According to RPBE//rev-vdW-DF2, N2H4 adsorbed on Ru(10-15) precovered with 2.2 tmm per nm² (1.35 nm² cell, tmm: trimethylenemethane) (remark: the same calculation in rev-vdW-DF2 missed its lab check on clean surfaces; the layer rearranges into a lower form than its reference; the layer has a lower arrangement that the search missed; the search may have missed a lower arrangement of the layer) has an E_ads (negative if bound) of -0.96 eV.
At the ωB97M-V/SMD//B3LYP-D4 level, the breaking of the Si-O bond in a cluster model of SiO2, Si(OSiH3)(OH)2-OSiH3, by aqueous H2O2 along a pathway that preserves the latter's O-O bond (microsolvated by 3 extra waters, 1 mol/L etchant, associative route, not the most favorable path found) (remark: this method missed its lab check) shows a Gibbs free energy of activation ΔG‡ at 25 °C for the greatest climb from the reactants or any previously reached minimum of 85.3 kJ mol⁻¹.
According to r2SCAN meta-GGA, a chlorine–tantalum defect pair (Cl_O–Ta_Zr) in monoclinic zirconia (P21/c) (charge state -2, at the O site coordinated by 3 Zr at 2.05–2.16 Å) (remark: such values missed their lab check) has an initial-state O 1s core-level binding energy shift relative to the pristine crystal for an atom 3.4 Å from the defect center of -0.46 eV, an initial-state O 1s core-level binding-energy shift relative to the perfect crystal (single atom 3.7 Å from the defect center, lower value of the 2 inequivalent sites at that distance) of -0.38 eV, an initial-state ΔEB(O 1s) w.r.t. perfect crystal (one atom at r = 3.7 Å from defect center, higher-valued of 2 site types at this r) of -0.12 eV, an initial-state O 1s core-level binding energy shift relative to the pristine crystal for an atom 3.8 Å from the defect center of -0.10 eV, an initial-state O 1s core-level binding-energy shift relative to the perfect crystal (single atom 4.5 Å from the defect center, lower value of the 2 inequivalent sites at that distance) of -0.55 eV and an initial-state ΔEB(O 1s) w.r.t. perfect crystal (one atom at r = 4.5 Å from defect center, higher-valued of 2 site types at this r) of -0.43 eV.
At the DD-r2SCAN level, a phosphorus–vacancy defect pair (P_Si–v_Si) in 4H-silicon carbide (hk configuration on the Si sublattice, M = 3 μB (q = 0) and 2 μB (q = -1), metastable geometry in the -1 charge state) (remark: the spin is unsure; from an extrapolated curve; such barriers missed their lab check, and real ones can be far lower) shows a classical electron capture barrier at charge 0 from the configuration coordinate diagram of 2.48 eV.
According to transition-state theory on RPBE//r2SCAN+rVV10, the reaction OH* + H2S → SH* + H2O (surface group's replacement) on (010)-oriented β-Ga2O3 with a hydroxylated surface, 5.8 terminal and 5.8 bridge-bonded OH per nm² (1.37 nm² simulation cell) (remark: not checked against measurements; the barrier may be largely the molecule's release from another site) has a log₁₀ of the rate of crossing the barrier from the gas, per free site, in s⁻¹, at p = 1 Torr and T = 100 °C of -4.6, a log₁₀ of the rate of crossing the barrier from the gas, per free site, in s⁻¹, at p = 1 Torr and T = 200 °C of -3.2, a log₁₀ of the rate of crossing the barrier from the gas, per free site, in s⁻¹, at p = 1 Torr and T = 300 °C of -2.3 and a log₁₀ of the rate of crossing the barrier from the gas, per free site, in s⁻¹, at p = 1 Torr and T = 400 °C of -1.7.
According to r2SCAN+rVV10 with HSE06 band edges, strontium replacing molybdenum (Sr_Mo) in hexagonal molybdenum ditelluride has a double acceptor level (−1/−2) above Ev of 0.82 eV and a double acceptor level (−1/−2) below Ec of 0.37 eV.
At the ωB97M-V//ωB97X-D3(BJ) level, the gas-phase dissociation TaCl4(Me-amd)⁺ → TaCl4⁺ + Me-amd (Me-amd: N,N'-dimethylacetamidinato) (remark: not checked against measurements) shows a dissociation energy at 0 K of 2.98 eV.
According to HSE06 ΔSCF, a Si atom (bonded to 1 N at 1.78 Å and 3 C at 1.86 to 1.91 Å; 4.7 Å from the defect's centre; 2.2 Å into the 4H-SiC from the interface) at interstitial H (charge -1; 6.8 Å into the 4H-SiC from the interface) in a stack of nitrided SiO2 layer on (11-20)-oriented 4H-SiC (remark: atoms' shifts narrowly missed their lab check; one small model of the interface; the frozen core made Si's shifts 12% too large in test molecules) has a ΔEB(Si 2p) relative to the same atom in the defect-free system of -0.41 eV.
At the PBEsol on HSE06 geometries level, Ta on Sn's site next to a vacancy of Sn in rutile SnO2 (P42/mnm) (charge -2, spin 1/2, about C1 symmetry, nucleus: Ta with 6 O at 1.82 to 2.15 Å, part of the defect, 5.03 Å from the atom with the most spin) (remark: transition-metal guests' couplings missed their lab check; the isotropic part lacks core polarization) shows an axial component b of the ¹⁸¹Ta hyperfine tensor (A∥ = A_iso + 2b) of 0.07 MHz.
According to r2SCAN+rVV10, a surface O atom (bonded to Si, and to Mo of the adsorbate; 0.1 Å above the adsorbate-free surface's top heavy atom) beside reacted Mo(NtBu)2(NMe2)2 (turned into C12H31MoN4 (with H from the slab, on O)) on dimerized Si(100) (2×1) fully covered by OH/H pairs, one per dimer, with the OH groups in line along one side of the row (surface concentration Γ = 0.42 nm⁻²) (remark: the surface is metastable, as it has a lower form; other products may be lower) has an oxygen–silicon bond length of 1.62 Å and an oxygen–molybdenum bond distance to the adsorbate of 1.99 Å.
At the TASK on r2SCAN geometries level, AlP (F-43m) with Zn on 1.56% of the Al sites (3.8×10²⁰ cm⁻³) (periodic array of neutral dopants, at the undoped r2SCAN lattice, no spin-orbit coupling) (remark: not checked against measurements) shows an EV(doped) − EV(undoped) with the host cores aligned of 0.104 eV, a retained spectral weight at the valence band maximum (VBM) of 81 %, a zinc character of the valence band edge of 4.2 %, a ΔE_CBM (doped minus undoped, host cores aligned) of 0.037 eV, an unfolded weight at the conduction band edge Ec of 99 % and a CBM weight on Zn of 0.5 %.
According to r2SCAN on r2SCAN+rVV10 geometries, the reaction Si-O + NH3 → Si-NH2 + H-O of one molecule with one Si-O bond in amorphous-phase Y2Si2O7 (single site picked for low TS energy, d(Si–O) = 1.61 Å, attacked Si coordination 4 O, leaving O coordination 1 Si + 2 Y, angles to the bond at that O = 120°, 130°) (remark: not checked against measurements; a learned potential made the glass; other bonds change too; the search is unsure in glasses with a metal) has an energy of the molecular precursor state relative to the gas-phase molecule plus the empty glass of -0.50 eV.
According to PBEsol ΔSCF on r2SCAN+rVV10 geometries, a surface Zn atom (bonded to 3 O, and to C of the adsorbate; 0.3 Å above the adsorbate-free surface's top heavy atom; one of 2 alike) beside the adsorbed product of the step AlMe2* → AlMe* + Me* (earlier: AlMe3 monomer dissociates at its bond to Me) on bare wurtzite ZnO(10-10) (coverage 0.75 per nm²) (remark: its lab check passed, but had no case like this; the product may have lower forms) has an EB(Zn 2p3/2) − EB(substrate Zn 2p3/2) of 0.06 eV.
At the harmonic transition-state theory on rev-vdW-DF2 level, the reaction MoCl4* → MoCl3* + Cl* on Si-terminated Mo3Si(110) precovered with 7.4 Cl per nm² (1.35 nm² cell) (remark: this method missed its lab check on clean surfaces' barriers; the layer rearranges into a higher form than its reference, and a lower one may exist; any barrier to entering the layer is left out; may be too fast, as any rise to the separated fragments isn't counted) shows a log10 of the reactive uptake coefficient at 300 °C, excluding site blocking by the layer of -4.0.
At the r2SCAN+rVV10 level, P42/nmc tetragonal Hf0.5Zr0.5O2:N (3.12% of anion sites) with charge-compensating V_O (1.56% of O sites) (epitaxial constraint: polar phase (001), biaxial strain -2%, orientation of lowest energy for this phase, 1 SQS, Hf16Zr16O61N2) (remark: this method missed its lab check) shows a relative energy (polar Pca2_1 film = 0) of 20.6 meV per formula unit.
At the harmonic transition-state theory on rev-vdW-DF2 level, the reaction SiHI2* → SiI2* + H* on Sc/Si-terminated ScSi(010) (axes c < a < b) (remark: this method missed its lab check on barriers; only an estimate, as no saddle converged; a reactant or product has no intact minimum; further bonds break past the saddle) shows a log10(k1/s⁻¹), forward step, T = 200 °C of 10.8, a log10(k1/s⁻¹), forward step, T = 300 °C of 11.2 and a log10(k1/s⁻¹), forward step, T = 400 °C of 11.6.
At the LAK on r2SCAN geometries level, an In atom (bonded to 6 O at 2.09 to 2.40 Å) in amorphous In-Ga-O with In:Ga = 3:1 (sample 7, generated by quenching, no defect introduced) (remark: such values missed their lab check, which had only other elements; a learned potential made the glass; the sign means little, as η is near 1) shows a ¹¹⁵In NMR quadrupolar coupling parameter C_Q of -235 MHz.
At the r2SCAN ΔSCF level, an In atom (with a share of the trapped electrons; neighbours O at 2.08, 2.17, 2.23 and 2.39 Å; nearest metal In at 2.96 Å; 3.98 Å from the defect) at an O vacancy holding one H (charge -1; as H on metal; the missing O was bonded to 4 Zn; nearest metals Zn at 1.8 Å, Zn at 1.9 Å, Zn at 2.1 Å, Zn at 2.1 Å and Ga at 3.5 Å) in amorphous InGaZnO_x (In/Ga/Zn molar ratio 5/1/6) (remark: not checked against measurements; a learned potential made the glass; it may ionize in a larger cell; metals trap two of the electrons, and in HSE06 such forms are almost never as stable as charge +1; without the cell's charged background, about 0.2 eV higher per unit of positive charge) shows an In 3d chemical shift in binding energy, referenced to the average of all In sites in the defect-free film of -0.96 eV.
At the PBE0-D3(BJ)//ωB97X-D3(BJ) level, the gas-phase dissociative ionization e⁻ + Hf(NMe2)2(OEt) → Hf(NMe2)(OEt) + NMe2⁺ (rearranged) + 2 e⁻ (remark: not checked against measurements) shows an Eth (thermochemical, 0 K) of 9.64 eV.
According to binary-encounter-Bethe (BEB) theory on G0W0 levels//ωB97X-D3(BJ), gaseous AlCl2(NEtMe) (name: dichloro(ethylmethylamido)aluminium) (remark: not checked against measurements) has a Maxwellian electron-impact ionization rate coefficient at Te = 2 eV of 4.1e-16 m³/s, a Maxwellian electron-impact ionization rate coefficient at Te = 3 eV of 3.7e-15 m³/s, a Maxwellian electron-impact ionization rate coefficient at Te = 5 eV of 2.6e-14 m³/s and a Maxwellian electron-impact ionization rate coefficient at Te = 10 eV of 1.4e-13 m³/s.
According to rev-vdW-DF2, dissociation of adsorbed CH2N into CH2* and N* on Al-terminated Ni2Al3(10-11) (remark: not checked against measurements) has a reaction energy E_rxn, non-interacting separate adsorbates of -1.19 eV.
According to r2SCAN+rVV10, the reaction Se-Se + H2O → Se-OH + H-Se of one molecule with one Se-Se bond in amorphous-phase As2Se3 (at one 2.37 Å bond picked as typical, with the attacked Se bonded to 1 Se and 1 As, and the leaving Se to 1 Se and 1 As at an angle of 101° to the bond, at the transition state) (remark: a learned potential made the glass) has an imaginary frequency (rest of the glass fixed) of 526 cm⁻¹, a separation between the attacked Se and the departing Se of 3.38 Å, a Se(attacked)–O(molecule) distance of 1.95 Å, a r(O_mol···H_transferred) of 1.36 Å and a leaving Se–transferred H separation of 1.64 Å.
According to LC-ωPBE-D3(BJ)/SMD//B3LYP-D4, the cleavage of the In–N bond by H3PO4 in water for the In(OH)2(H2O)-NHIn(OH)2(H2O) cluster model of InN (pathway with the entering group first bound to the metal, at 1 M etchant with 3 more explicit waters) (remark: this method missed its lab check; includes the metal's uptake of water; the metal may hold too few waters; forms with a further bridge, which can be much lower, were left out) has a Gibbs energy of activation Δ‡G for TS1 measured from the isolated reactants (formation of the In-O bond, 25 °C) of -66.3 kJ mol⁻¹, a G_rel of the intermediate after coordination of a new non-water ligand to the metal and before bond cleavage (25 °C, reference: separated reactants) of -110.4 kJ mol⁻¹, a Gibbs energy of the In–N cleavage/H-transfer transition state TS2 at 25 °C relative to the reactants at infinite separation of -30.0 kJ mol⁻¹ and a Gibbs energy ΔG of the post-reactive complex relative to the reactants at infinite separation (25 °C) of -121.4 kJ mol⁻¹.
According to HSE06 hybrid DFT, a substitutional platinum impurity (Pt_Ge) in Ge (germanium) (at the measured lattice, charge +1, spin 1/2, about C3v symmetry, nucleus: Ge with 4 Ge at 2.45 to 2.46 Å, 6.21 Å from the atom with the most spin, mean of 3 alike) (remark: sensitive to the k-mesh; the isotropic part lacks core polarization) has a ⁷³Ge isotropic HF parameter a of -9.79 MHz and a ⁷³Ge dipolar hyperfine constant T (A∥ = a_iso + 2T) of -0.91 MHz.
According to r2SCAN+rVV10 with PBEsol's Born charges and ε∞, perovskite SrZrO3 with 1 La and 1 K co-substituted on the Sr site in 8 formula units (lowest-energy configuration found, zero stress, space group Pm, pseudocubic axes a ≤ b ≤ c, single-domain response at 0 K and constant strain) (remark: this method missed its lab check; the cell is polar, so this may be a frozen ferroelectric's response) has an isotropic average of the static dielectric tensor of 33.5, a static dielectric constant ε0 in the a direction of 34.1, a b-axis static k value of 35.2 and a static k value in the c direction of 31.3.
According to HSE06 on r2SCAN geometries, an O atom (bonded to 2 Ga and 1 Zn; 3.73 Å from the defect) at interstitial H (charge -1; as a hydroxyl; nearest metals Ga at 2.4 Å, Ga at 2.4 Å, In at 2.8 Å, Ga at 2.9 Å and Ga at 3.0 Å) in amorphous InGaZnO_x (In/Ga/Zn molar ratio 1/2/1) (remark: such values missed their lab check; a learned potential made the glass; it may ionize in a larger cell; metals trap two of the electrons, and in HSE06 such forms are almost never as stable as charge +1; includes a lasting rearrangement of the glass) has a ¹⁷O quadrupolar coupling constant C_Q of 5.47 MHz.
According to optB86b-vdW, a bilayer of ZrSSe (S-Zr-Se from the bottom) on ZrSe2 sliding from AbC AcB to AbC BaC stacking (sites lettered from the bottom, anions in capitals, strained to a common lattice) (remark: not checked against measurements) has a lattice constant of 3.735 Å, an electrostatic potential step change (top − bottom, in vacuum) of -97.2 mV and a switchable out-of-plane polarization P_2D (half the absolute change in dipole per area) of 0.430 pC/m.
At the rev-vdW-DF2//r2SCAN+rVV10 level, the etch step (*O)2SiF2 + HF(g) → (*O)SiF3 + *OH (HF breaking the Si-O back bond, with a neighbouring group of the surface as the proton's relay; once the site has reacted with 1 HF) on amorphous SiO2 with 1.4 free OH per nm² (at the Si that starts bonded to F at 1.58, F at 1.58, O at 1.59 and O at 1.61 Å, whose 1.61 Å bond breaks, 1.45 nm² cell) (remark: r2SCAN+rVV10 missed its lab check on barriers; a higher saddle may lie on the way; one patch of a glass that a learned potential made; one site of one small amorphous model; other bonds change too; the surface is metastable, as it has a lower form) shows an E_act (adsorbed reactants → TS) of 1.13 eV, a relative TS energy (separated reactants = 0) of 0.65 eV, a backward activation energy Ea,b of 1.50 eV and an Ea,overall (largest value of later-state energy minus earlier-state energy) of 1.13 eV.
According to DFT (PBEsol), a kink in a close-packed, triangular-microfaceted step of type B bounding the (111) terrace of Pt (platinum) (Fm-3m) (derived from the unreconstructed high-index (9 11 5) face with one kink every 6.9 Å and 8.0 Å wide terraces) has a reduction in kink energy due to relaxation of -13 meV and a total coordination deficit per kink relative to the straight step (r_cut = 3.32 Å) of 1.
At the rev-vdW-DF2//r2SCAN+rVV10 level, the reaction N-H* + NiCp2 → N-Ni(C5H5)* + CpH (first ligand exchange) on NH2/NH-terminated β-Si3N4(0001) (6.0 NH2 nm⁻², 6.0 NH nm⁻²) (1.50 nm² simulation cell) (remark: not checked against measurements) shows an adsorption energy before reaction (negative if bound) of -0.44 eV and a ΔE_rxn from the separated reactants to the separated products, at the most favourable site found of 0.30 eV.
According to r2SCAN on HSE06 geometries, Ta on Hf's site next to Y on Hf's site in HfO2 (Pca21) (charge +1, spin 1/2, about C1 symmetry, nucleus: O with 3 Hf at 2.09 to 2.17 Å and 1 Y at 3.04 Å, 2.7 Å from the atom with the most spin) (remark: the electron may be partly the host's own; in a test radical the isotropic part was over 25% off the all-electron value) has an isotropic ¹⁷O HFCC of -11.0 MHz and an anisotropic ¹⁷O hyperfine coupling constant b (A∥ = a + 2b) of -10.9 MHz.
At the r2SCAN+rVV10 level, the reaction Si-CH3 + CH3OH → Si-OCH3 + CH4 of one molecule with one Si-CH3 bond in organosilicate glass (SiCOH) with one methyl group to three Si (modelled as Si30C10O55H30) (at one 1.83 Å bond picked as typical, with the attacked Si bonded to O at 1.61, O at 1.62, O at 1.64 and C at 1.83 Å, and the leaving C to 3 H and 1 Si at angles of 110°, 111° and 112° to the bond, at the transition state) (remark: the glass is a bond-switching model) shows an imaginary frequency (rest of the glass fixed) of 1126 cm⁻¹, a distance between the attacked Si and the leaving C of 2.19 Å, a Si(attacked)–O(molecule) distance of 1.75 Å, a r(O_mol···H_transferred) of 1.12 Å and a leaving C–transferred H separation of 1.49 Å.